At the DFT (LDA) level, the antipolar Pbca phase of Hf0.5Zr0.5O2 (in-plane lattice fixed to the polar phase's (001) plane at 0% biaxial strain, most stable orientation of this phase, one Hf16Zr16O64 special quasirandom structure) (remark: not checked against measurements) shows a shortest lattice parameter of the pseudocubic cell of 4.973 Å, a b_pc (a_pc ≤ b_pc ≤ c_pc) of 4.997 Å and a max(a_pc, b_pc, c_pc) of 5.198 Å. According to DFT (PBEsol), tetragonal (P42/nmc) ZrO2 with Sc on 3.12% of the cation sites and F on 1.56% of the anion sites (stress-free, one quasi-random Zr31ScO63F cell) (remark: not checked against measurements) has a shortest lattice parameter of the pseudocubic cell of 5.070 Å, a b_pc (a_pc ≤ b_pc ≤ c_pc) of 5.070 Å and a max(a_pc, b_pc, c_pc) of 5.178 Å. At the r²SCAN+rVV10 level, zinc and tungsten co-doped tetragonal-phase ZrO2 (P42/nmc), at 3.12% and 3.12% of cation sites, respectively (no applied stress, one SQS realization with cell contents Zr30ZnWO64) (remark: not checked against measurements) shows a shortest lattice parameter of the pseudocubic cell of 5.079 Å, a b_pc (a_pc ≤ b_pc ≤ c_pc) of 5.081 Å and a max(a_pc, b_pc, c_pc) of 5.225 Å. At the DFT (LDA) level, monoclinic (P21/c) ZrO2 with Co on 9.38% of the cation sites and compensating vacancies on 4.69% of the O sites (stress-free, one quasi-random Zr29Co3O61 cell) (remark: not checked against measurements) shows a shortest lattice parameter of the pseudocubic cell of 5.092 Å, a b_pc (a_pc ≤ b_pc ≤ c_pc) of 5.110 Å and a max(a_pc, b_pc, c_pc) of 5.251 Å. According to r²SCAN+rVV10, monoclinic (P21/c) ZrO2 with Ti on 6.25% of the cation sites (clamped to the polar phase's (001) plane at -3% biaxial strain, in its own lowest orientation, one quasi-random Zr30Ti2O64 cell) (remark: not checked against measurements) has a shortest lattice parameter of the pseudocubic cell of 4.889 Å, a b_pc (a_pc ≤ b_pc ≤ c_pc) of 5.106 Å and a max(a_pc, b_pc, c_pc) of 5.387 Å. According to hybrid DFT (HSE06), Hf0.5Zr0.5O2:Y,Sc (P21/c monoclinic), Y on 3.12% and Sc on 3.12% of cation sites, compensating vacancies on 1.56% of O sites (no applied stress, one SQS realization with cell contents Hf15Zr15YScO63) (remark: not checked against measurements) has a shortest lattice parameter of the pseudocubic cell of 5.153 Å, a b_pc (a_pc ≤ b_pc ≤ c_pc) of 5.194 Å and a max(a_pc, b_pc, c_pc) of 5.312 Å. According to DFT (PBEsol), O-deficient, Ba-doped monoclinic ZrO2 (P21/c), 3.12% of cation sites holding Ba and 1.56% of O sites empty for charge neutrality (in-plane lattice fixed to the polar phase's (111) plane at +2% biaxial strain, most stable orientation of this phase, one Zr31BaO63 special quasirandom structure) (remark: not checked against measurements) has a shortest lattice parameter of the pseudocubic cell of 4.972 Å, a b_pc (a_pc ≤ b_pc ≤ c_pc) of 5.144 Å and a max(a_pc, b_pc, c_pc) of 5.343 Å. According to r²SCAN+rVV10, m-ZrO2 (P21/c) with Ce on 6.25% of cation sites, dopants filling adjacent cation planes in turn normal to the polar-phase b axis (Zr30Ce2O64 supercell, zero stress) has a shortest lattice parameter of the pseudocubic cell of 5.153 Å, a b_pc (a_pc ≤ b_pc ≤ c_pc) of 5.254 Å and a max(a_pc, b_pc, c_pc) of 5.301 Å. According to DFT (r2SCAN), monoclinic (P21/c) Hf0.5Zr0.5O2 with La on 6.25% of cation sites and F on 3.12% of anion sites (no applied stress, one SQS realization with cell contents Hf15Zr15La2O62F2) (remark: not checked against measurements) has a shortest lattice parameter of the pseudocubic cell of 5.191 Å, a b_pc (a_pc ≤ b_pc ≤ c_pc) of 5.226 Å and a max(a_pc, b_pc, c_pc) of 5.363 Å. According to DFT (r2SCAN), centrosymmetric orthorhombic (Pbcn) HfO2 with In dopants on 12.5% of the metal sites and dopant-compensating vacancies on 3.12% of the O sites (no applied stress, one SQS realization with cell contents Hf28In4O62) (remark: not checked against measurements) has a shortest lattice parameter of the pseudocubic cell of 4.923 Å, a b_pc (a_pc ≤ b_pc ≤ c_pc) of 5.242 Å and a max(a_pc, b_pc, c_pc) of 5.732 Å. At the DFT (LDA) level, polar orthorhombic (Pca21) Hf0.5Zr0.5O2 with Ga on 6.25% of the cation sites and compensating vacancies on 1.56% of the O sites (clamped to the polar phase's (001) plane at +2% biaxial strain, in its own lowest orientation, one quasi-random Hf15Zr15Ga2O63 cell) (remark: not checked against measurements) shows a shortest lattice parameter of the pseudocubic cell of 4.922 Å, a b_pc (a_pc ≤ b_pc ≤ c_pc) of 5.085 Å and a max(a_pc, b_pc, c_pc) of 5.289 Å. According to r²SCAN+rVV10, Ti-substituted ZrO2 (monoclinic, P21/c) with a Ti cation fraction of 12.5% (in-plane lattice fixed to the polar phase's (111) plane at +2% biaxial strain, most stable orientation of this phase, one Zr28Ti4O64 special quasirandom structure) (remark: not checked against measurements) has a shortest lattice parameter of the pseudocubic cell of 4.936 Å, a b_pc (a_pc ≤ b_pc ≤ c_pc) of 5.115 Å and a max(a_pc, b_pc, c_pc) of 5.300 Å. According to r²SCAN+rVV10, t-phase ZrO2 (P42/nmc) doped with 3.12% La (cation-site basis) and 1.56% F (anion-site basis) (no applied stress, one SQS realization with cell contents Zr31LaO63F) (remark: not checked against measurements) has a shortest lattice parameter of the pseudocubic cell of 5.103 Å, a b_pc (a_pc ≤ b_pc ≤ c_pc) of 5.105 Å and a max(a_pc, b_pc, c_pc) of 5.222 Å. At the DFT (PBEsol) level, antipolar o-HfO2 (Pbca) doped with 3.12 cat.% V and with N on 1.56% of the anion sites (no applied stress, one SQS realization with cell contents Hf31VO63N) (remark: not checked against measurements) shows a shortest lattice parameter of the pseudocubic cell of 4.980 Å, a b_pc (a_pc ≤ b_pc ≤ c_pc) of 5.039 Å and a max(a_pc, b_pc, c_pc) of 5.210 Å. At the r²SCAN+rVV10 level, Pca2₁ Hf0.5Zr0.5O2 with 6.25% Sc on cation sites, compensated by vacancies on 1.56% of O sites (in-plane lattice fixed to the polar phase's (111) plane at -3% biaxial strain, most stable orientation of this phase, one Hf15Zr15Sc2O63 special quasirandom structure) (remark: not checked against measurements) shows a shortest lattice parameter of the pseudocubic cell of 4.996 Å, a b_pc (a_pc ≤ b_pc ≤ c_pc) of 5.028 Å and a max(a_pc, b_pc, c_pc) of 5.169 Å. According to DFT (r2SCAN), polar orthorhombic (Pca21) Hf0.5Zr0.5O2 with Ti on 6.25% of the cation sites (clamped to the polar phase's (001) plane at +1% biaxial strain, in its own lowest orientation, one quasi-random Hf15Zr15Ti2O64 cell) (remark: not checked against measurements) has a shortest lattice parameter of the pseudocubic cell of 5.014 Å, a b_pc (a_pc ≤ b_pc ≤ c_pc) of 5.081 Å and a max(a_pc, b_pc, c_pc) of 5.318 Å.